Calculated properties

At the r²SCAN+rVV10 level, hydroxylated monoclinic HfO2 (001) slab, 7.6 bridging OH per nm², 3.8 OH per nm² replaced by Br (1.05 nm² slab cell) (remark: from a provisional projection) shows a mean ICOHP per Br-Hf bond, added Br with 1 Hf neighbors of -3.51 eV and a mean bromine–hafnium bond order (ICOBI) for added bromine bound to 1 Hf of 0.64.